First-principles data

Si: the Si(001) surface with 1 N, 2 O and 2 H added, structure 1d4a07 by PBEsol -> energy from the start -3.62 eV